Computed values

When Nb$_4$Bi$_2$CaNa$_2$O$_{15}$ (#36) is calculated with r²SCAN, the density is 6.02 g/cm³, the energy above competing phases is -5 meV/atom and the cohesive energy is 5.81 eV/atom.

We ran r2SCAN+rVV10 on NaAlSe2 (I-42d) and found that its density is 3.37 g/cm³ and its cohesive energy is 3.78 eV/atom.

We ran r2SCAN+rVV10 on Bi$_3$SnPt$_2$ (#4) and found that its density is 12.67 g/cm³, its energy above competing phases is 59 meV/atom, its cohesive energy is 4.18 eV/atom and its states at Fermi level is 0.50 per eV per atom.

When Cs2LiNbTe4 (Fddd) is calculated with r2SCAN+rVV10, the density is 4.47 g/cm³, the energy above competing phases is 5 meV/atom and the cohesive energy is 3.49 eV/atom.

When Al$_3$Sr$_3$N$_5$ (#2) is calculated with r²SCAN, the density is 4.27 g/cm³, the energy above competing phases is -3 meV/atom and the cohesive energy is 4.94 eV/atom.

When Pd$_2$AcGe$_2$ (#15) is calculated with PBEsol, the density is 9.37 g/cm³ and the states at Fermi level is 0.55 per eV per atom.

When Mg$_3$SeS$_2$ (#71) is calculated with r2SCAN+rVV10, the density is 3.25 g/cm³, the energy above competing phases is 11 meV/atom and the cohesive energy is 4.00 eV/atom.

When TlMgPO$_4$·6H$_2$O (#31) is calculated with r2SCAN+rVV10, the density is 3.12 g/cm³, the energy above competing phases is -4 meV/atom and the cohesive energy is 4.04 eV/atom.

We ran r²SCAN on Sc2InS (R-3m) and found that its density is 4.71 g/cm³, its energy above competing phases is 23 meV/atom, its cohesive energy is 4.67 eV/atom and its states at Fermi level is 0.50 per eV per atom.

We ran r2SCAN+rVV10 on Pb (Fm-3m) and found that its density is 11.30 g/cm³, its energy above competing phases is -1 meV/atom, its cohesive energy is 3.10 eV/atom and its states at Fermi level is 0.48 per eV per atom. When it is measured, the density is 11.34 g/cm³ (at STP) and the cohesive energy is 2.04 eV per atom (sublimation energy).

When Cu$_4$KSb$_2$ (#166) is calculated with r2SCAN+rVV10, the density is 6.29 g/cm³, the energy above competing phases is 11 meV/atom, the cohesive energy is 3.45 eV/atom and the states at Fermi level is 0.24 per eV per atom.

When Mn$_3$KO$_6$ (#8) is calculated with r2SCAN+U, the density is 3.53 g/cm³ and the energy above competing phases is 13 meV/atom.